First-principles data

Task: estimate the DFT-r2SCAN result for a pair of fluorine atoms substituting for molybdenum in off-center positions in molybdenum (Im-3m) (108-site supercell, 2.30 Å apart, on lattice sites 3.15 Å apart, sharing 2 host neighbours, one F beside 4 Mo, one F beside 5 Mo) (remark: this method missed its lab check on indium's pairs in Cu and Ag; may include binding to the vacancy beside F; the interaction reaches far, so further shells and periodic images may matter).
Answer: E_bind (> 0 attractive, < 0 repulsive) 1.517 eV

Task: estimate the RPBE on rescaled r2SCAN geometries result for a pair of carbon and nitrogen interstitials in ruthenium (P63/mmc) (96-site supercell, 2.68 Å apart, sharing 2 host neighbours, C beside 6 Ru, N beside 6 Ru) (remark: not checked against measurements).
Answer: E_bind (> 0 attractive, < 0 repulsive) -0.341 eV

Q: What does rev-vdW-DF2 on r2SCAN+rVV10 geometries give for one Hf atom on suspended single-layer 1H-MoSe2 with two adjacent Se2 double vacancies, each an empty column (remark: the same calculation in r2SCAN+rVV10 missed its lab check; at its deepest site the atom has taken the place of one Mo, which it pushed off)?
A: The −ΔE_ads at the most stable site, relative to the free atom is 6.86 eV and the ΔE at the most stable site, relative to an adatom on the defect-free sheet is -4.76 eV.

Q: What does DFT-r2SCAN give for the C-F pair, with C interstitial and F substituting off-center for Ir, in iridium (Fm-3m) (108-site supercell, 2.44 Å apart, sharing no host neighbours, C beside 5 Ir, F beside 3 Ir) (remark: not checked against measurements; may include binding to the vacancy beside F; the interaction reaches far, so further shells and periodic images may matter)?
A: The E_bind (> 0 attractive, < 0 repulsive) is 1.098 eV.

Task: estimate the HSE06+rVV10 on r2SCAN+rVV10 geometries result for one cadmium atom on an unsupported 1H-phase MoSe2 monolayer with one selenium vacancy on the upper side (remark: the same calculation in r2SCAN+rVV10 missed its lab check).
Answer: −ΔE_ads at the most stable site, relative to the free atom 1.35 eV, transition-state energy relative to the isolated atom, for passage through the sheet 3.54 eV, ΔE at the most stable site, relative to an adatom on the defect-free sheet -1.09 eV and saddle-point energy for permeation through the sheet, relative to an adatom on the pristine sheet 3.80 eV

Task: estimate the RPBE on rescaled r2SCAN geometries result for a pair of substitutional Al and Co atoms on the Cu sublattice of copper (Fm-3m) (108-site supercell, 4.38 Å apart, on lattice sites 4.37 Å apart, sharing 2 host neighbours) (remark: the same calculation in r2SCAN missed its lab check on indium's pairs in Cu and Ag).
Answer: E_bind (> 0 attractive, < 0 repulsive) 0.027 eV

Task: estimate the rev-vdW-DF2 on r2SCAN+rVV10 geometries result for one Nb atom on free-standing monolayer 1H-WSe2 with O in place of one Se of the upper face (remark: the same calculation in r2SCAN+rVV10 missed its lab check; at its deepest site the atom has taken the place of one W, which it pushed off; a lower state that displaces an atom of the sheet isn't counted).
Answer: −ΔE_ads at the most stable site, relative to the free atom 3.53 eV and ΔE at the most stable site, relative to an adatom on the defect-free sheet -1.55 eV

Task: estimate the r2SCAN+rVV10 result for Zr (single atom) / free-standing pristine 1L 1T-PtS2 (remark: this method missed its lab check; at its deepest site the atom has taken the place of one Pt, which it pushed off).
Answer: −ΔE_ads at the most stable site, relative to the free atom 7.69 eV and energy at the most stable site relative to bulk Zr -1.73 eV

Q: What does rev-vdW-DF2 on r2SCAN+rVV10 geometries give for one lead atom on an unsupported 1H-phase MoTe2 monolayer with one tellurium vacancy on the upper side (remark: the same calculation in r2SCAN+rVV10 missed its lab check)?
A: The −ΔE_ads at the most stable site, relative to the free atom is 3.53 eV, the transition-state energy relative to the isolated atom, for passage through the sheet is 0.57 eV, the ΔE at the most stable site, relative to an adatom on the defect-free sheet is -2.38 eV and the saddle-point energy for permeation through the sheet, relative to an adatom on the pristine sheet is 1.71 eV.

Q: What does r2SCAN+rVV10 give for Ga (single atom) / free-standing pristine 1L 1T-PtSe2 (remark: this method missed its lab check; may not be converged; at its deepest site the atom has taken the place of one Pt, which it pushed off)?
A: The −ΔE_ads at the most stable site, relative to the free atom is 2.79 eV and the energy at the most stable site relative to bulk Ga is 0.24 eV.

Q: What does HSE06-D3(BJ) on r2SCAN+rVV10 geometries give for one Cl atom on free-standing graphene with a six-atom hole (one ring) (remark: barely checked against measurements; a lower site may be missing)?
A: The energy required to remove the atom from its most stable site to the free-atom state is 4.18 eV, the adsorption energy referenced to ½ Cl2, at the deepest site is -2.86 eV and the ΔE vs a pristine-sheet adatom (deepest site) is -3.50 eV.

Task: estimate the RPBE on r2SCAN+rVV10 geometries result for one Ca atom on a free-standing 1H-MoSe2 sheet with an isolated Mo vacancy (remark: the same calculation in r2SCAN+rVV10 missed its lab check).
Answer: −ΔE_ads at the most stable site, relative to the free atom 4.92 eV, transition-state energy relative to the isolated atom, for passage through the sheet -2.95 eV, ΔE at the most stable site, relative to an adatom on the defect-free sheet -4.48 eV and saddle-point energy for permeation through the sheet, relative to an adatom on the pristine sheet -2.51 eV